DFT results

Formula; Space group; Case; Method; Remark; Result
Ag2CuAsO4; P1, #1; -; MACE-MPA-0 (machine-learned potential); -; atomic volume 14.4 A^3/atom
Pt2AuSn4; R-3m, #166; biaxially strained by +1% in the (0001) plane; r²SCAN; -; lattice strain perpendicular to the (0001) planes -0.644 %
Co2C; Pnnm; +1.6% uniaxial strain along [001], other dimensions held; MVS; -; density of states within about 0.2 eV of the Fermi energy 0.962 states/eV per atom
Zr3Co2Cu; P4/mmm, #123; -; MACE-MPA-0 (machine-learned potential); -; "Voigt–Reuss–Hill shear modulus 27.29 GPa; Young's modulus (Voigt–Reuss–Hill average) 76.07 GPa; elastic modulus C11 153.2 GPa; elastic modulus C12 98.67 GPa; elastic modulus C13 101.6 GPa; elastic modulus C33 166.6 GPa"
Sc4NbP5; Immm, #71; -; HSE06; doubtful: it includes the strain energy of another functional's geometry; E_form -1.50 eV atom⁻¹
Na3BrI2; Imm2, #44; constrained to the Ag3BrI2 lattice; HSE06; -; electron effective mass 0.33 mₑ
SrCd2Au2Al2; R-3m, #166; -; PET-OMat-S (machine-learned potential); without LO-TO splitting; highest optical phonon frequency at Γ 254 cm-1
CsAgPtF6; P312, #149; -; r²SCAN; -; E_form -1.89 eV atom⁻¹